DFT results

tetragonal Au1 Nb2 Ta3 (P4/mmm), v_Ta (q = 0) (next to 4 Au, 4 Nb and 6 Ta), 24-atom cell, chemical potentials of the pure elements; SevenNet-0 (machine-learned potential); formation energy 1.6 eV
monoclinic Ba1 Ga1 Ge1 Sb3 (P2₁/m); PET-OMat-S (machine-learned potential); formation energy -0.3 eV per atom
cubic Ga1 Rh7 (Fm3̄m), Bᵢ (q = 0), 32-atom supercell, Ga-rich conditions; PBEsol (remark: doubtful); formation energy 0.4 eV
trigonal ordered Ta₀.₇₅Nb₀.₂₅W₂ (P3m1), Zr_Ta (next to 3 Nb and 5 W), 1-in-12 replacement; PBEsol; density of states within about 0.4 eV of the Fermi level 0.510 states/eV per atom
Bi1 Cs1 Rb1 Tl1, film with its surfaces parallel to the (010) planes, thickness: approx. 9 Å, indexing: ordered cell, substitution: Na for outermost Rb; PBEsol; electron affinity 2.1 eV
LaAg3In2 (P63/mmc), (10-10) surface, 4.1 Å film; PBEsol; density of states within about 0.2 eV of the Fermi level 0.905 states/eV per atom
trigonal B1 La2 Pd6 (0001) surface (P3̄m1), 10.6 Å thick layer; PBEsol; work function 3.8 eV
hexagonal Ag2 La1 Mg1 (P6₃/mmc); r2SCAN+rVV10; density of states within about 0.4 eV of the Fermi level 0.696 states/eV per atom
Zr2NbSe6 (C2/m), sheet, 1 layer; BEEF-vdW; theoretical band gap 0.0 eV
hexagonal Ge3 Nb3 Ti2 (P6₃/mcm), vanadium dopant on a Ti site, 1-in-8 replacement; r2SCAN (remark: doubtful: the cells may differ in a second way, such as a distortion that only some of them made, so their differences needn't come from the stated change); lattice constant c 5.166 Å; change in volume per atom -0.486 %
orthorhombic Ba3 O1 Sn1 (Imma), v_Ba (q = 0) (12-fold site), 30-atom supercell; r2SCAN+rVV10; theoretical gap between filled and empty levels 0.000 eV
zinc-blende CdTe, Sn_Te, 1-in-16 replacement; LDA (remark: doubtful); net spin moment of the cell 0.164 μB; largest spin moment on one atom 0.040 μB
tetragonal Sn1 V8 (101) surface (I4/mmm), 11.5 Å thick layer; r2SCAN; work function 3.6 eV
monoclinic As1 Cu1 O1 Sr2 (P2₁/m); r2SCAN; mean electron effective mass 0.75 electron masses
hexagonal Rh1 Y1 Zn1 (101̄0) surface (P6̄2m), 18.3 Å thick layer; HSE06 (remark: doubtful: it includes the strain energy of another functional's geometry); surface energy 1.4 J/m²
BaAsP2 (P-1); TPSS; hole mass (harmonic mean over directions) 0.553 m_e
monoclinic Ir1 P1 Zr2 (010) surface (P2₁/m), 7.6 Å thick layer; r2SCAN+rVV10; density of states within about 0.2 eV of the Fermi level 0.664 states/eV per atom
orthorhombic ordered YbNi₂As₀.₅P₁.₅ (Amm2); MACE-MPA-0 (machine-learned potential); transverse speed of sound in a polycrystal 2.631 km/s; elastic Debye temperature 357.5 K
trigonal Al3 Cu1 Y2 (P3m1), Zn_Cu, 1-in-4 replacement; r2SCAN; substitution energy -0.4 eV
Cu2Ga2Se3Te (C2), Al substituting for Ga, 1 in 8; DD-RSH-CAM; theoretical widest gap near the Fermi level 1.707 eV; theoretical gap between filled and empty levels 1.707 eV
Br3 Sc1, Se_Br in a sheet, 4.17% Se-doped; PBEsol; net spin moment of the cell 1 μB; largest spin moment on one atom 0.582 μB
tetragonal Al2 Co2 Ir1 Pt1 Ti2 (P4̄m2); PBEsol; density of states within about 0.4 eV of the Fermi level 0.603 states/eV per atom; spin polarisation near the Fermi level 17.80 %; largest spin moment on one atom 1.117 μB
stishovite (SiO2) (P42/mnm), Li substituting for Si, 1 in 8; r2SCAN (remark: doubtful: the moment doesn't fit the electron count, so bands are partly filled on this k-mesh); net spin moment of the cell 2.86 μB; largest spin moment on one atom 0.311 μB
rhombohedral Ga1 La4 Zn3 (112̄0) surface (R3̄m), 13.1 Å thick layer; HISS; density of states within about 0.2 eV of the Fermi level 0.708 states/eV per atom
rhombohedral ordered In₀.₅Ga₀.₅F₃ (R3̄); LDA (remark: doubtful); hole mass (harmonic mean over directions) 3.243 m_e
Heusler TiCu₂Al, Ca_Ti, 1-in-8 replacement; r2SCAN; substitution energy 0.8 eV
cubic Mo3 Ti1 (Fm3̄m); revTPSS (remark: doubtful: it includes the strain energy of another functional's geometry); formation energy -0.1 eV per atom
monoclinic Co4 Ni8 Pt1 (110) surface (C2/m), 9.6 Å thick layer; r2SCAN; density of states within about 0.2 eV of the Fermi level 0.952 states/eV per atom; spin polarisation near the Fermi level -69.76 %; largest spin moment on one atom 2.207 μB
D024 TiPd₃, Pb_Ti (site 2 of 2), 1-in-12 replacement; r2SCAN; density of states within about 0.4 eV of the Fermi level 0.383 states/eV per atom
MnGeCl4 (C2/m), neutral Mn vacancy, 36-atom cell; DD-r2SCANH; theoretical widest gap near the Fermi level 2.329 eV; theoretical gap between filled and empty levels 1.928 eV; net spin moment of the cell 23 μB; largest spin moment on one atom 4.606 μB
orthorhombic Ir2 La5 Sn1 (Fmmm); MGGAC; density of states within about 0.4 eV of the Fermi level 0.937 states/eV per atom
monoclinic C1 Cr1 N5 Nb5 (Pm); HSE06 (remark: not the ground state); density of states within about 0.4 eV of the Fermi level 0.297 states/eV per atom; spin polarisation near the Fermi level 5.46 %; largest spin moment on one atom 2.845 μB